Simulation summary

3R-MoSe2 [R3m], sheet, 1 layer; DFT (LDA); hole mass (harmonic mean over directions) 0.664 m_e
SnS2, neutral Sn-on-S antisite in a sheet, 36-atom cell; DFT-HSE06; calculated gap between filled and empty levels 0.795 eV; net spin moment of the cell 2 μB; largest spin moment on one atom 0.317 μB
α-tantalum hemicarbide(10-10) surface [P-3m1, trigonal], 10.7 Å thick film; DFT-r2SCAN; density of states within about 0.2 eV of the Fermi level 0.568 states/eV per atom
rhombohedral CoCO<sub>3</sub> (cobalt carbonate) [R-3c, rhombohedral], neutral carbon vacancy defect (v<sub>C</sub>), supercell size: 40 atoms, reference: pure elements; DFT-r2SCAN (remark: doubtful: it includes the strain energy of another functional's geometry); defect formation energy 5.9 eV
orthorhombic Zr<sub>3</sub>NbN<sub>4</sub> (zirconium niobium nitride) [Cmmm, orthorhombic], neutral zirconium vacancy defect (v<sub>Zr</sub>) (site 1 of 2), supercell size: 32 atoms, reference: pure elements; r²SCAN+rVV10 (remark: doubtful: it includes the strain energy of another functional's geometry); defect formation energy 2.4 eV
orthorhombic HfGeTe<sub>4</sub> [Cmc2<sub>1</sub>, orthorhombic], neutral germanium self-interstitial (Ge<sub>i</sub>), supercell of 36 atoms; DFT-PBE (remark: doubtful); net spin moment of the cell 0.000 μB
Ta3Mo2WN6 [P3]; DFT-r2SCAN (remark: doubtful: the average over energy may be far from the value at the Fermi level itself, and can even change the other way); density of states within about 0.4 eV of the Fermi level 0.453 states/eV per atom
monoclinic TaNbO<sub>5</sub> (tantalum niobium oxide) [Cm, monoclinic], (010) slab, 5.8 Å thick film; AM05; ionization energy 5.9 eV
cotunnite-type calcium fluoride, neutral fluorine vacancy defect (v<sub>F</sub>) (3-fold site), Ca-rich environment, 24 atoms per supercell; DFT-r2SCAN; defect formation energy 0.7 eV
Na3LiSb2Nb2O12 [R3]; DFT-PBEsol (remark: doubtful: it includes the strain energy of another functional's geometry); energy of mixing from Li2SbNbO6 and Na2SbNbO6 in the R3 structure 14.51 meV/atom
monoclinic La<sub>8</sub>O<sub>4</sub>SeS<sub>7</sub> [Pm, monoclinic]; DFT-PBEsol; volume 22 Å³/atom
ZrO2 [P42/nmc], (100) surface, 3.6 Å film; DFT-PBE; ionization energy 6.2 eV
orthorhombic In<sub>2</sub>AlAs<sub>2</sub>Sb(100) surface [Imm2, orthorhombic], 8.5 Å thick film; PW91 (remark: doubtful: it includes the strain energy of another functional's geometry); surface energy 0.4 J/m2
orthorhombic TiSnSe<sub>4</sub> (titanium tin selenide) [Imma, orthorhombic], (110) slab, 7.8 Å thick film; DFT-PBE (remark: doubtful: it includes the strain energy of another functional's geometry); surface energy 0.2 J/m2
orthorhombic Tl<sub>2</sub>ClI [Amm2, orthorhombic], 2D form, 1L nanosheet; HSE06@PBE (remark: doubtful); electron affinity 2.5 eV
rhombohedral Hf<sub>2</sub>CO(10-10) surface [R-3m, rhombohedral], 4.7 Å thick film; DFT-PBE; density of states within about 0.2 eV of the Fermi level 0.442 states/eV per atom